* IrGe (001)/c-BN (100) junction: r2SCAN+rVV10 shortest interatomic distance across the interface 1.89 Å, dipole-induced potential shift at the interface 0.288 eV
* MnAl (201)/Na2Se (110) junction: r2SCAN+rVV10 shortest interatomic distance across the interface 2.62 Å, dipole-induced potential shift at the interface 1.81 eV
* Pm-3m Pd3Sn(110) on F-43m AlAs(110): r2SCAN+rVV10 shortest interatomic distance across the interface 2.43 Å, dipole-induced potential shift at the interface -0.677 eV
* PaAs (100)/BaMoO4 (001) junction: r2SCAN+rVV10 shortest interatomic distance across the interface 2.17 Å, dipole-induced potential shift at the interface 0.209 eV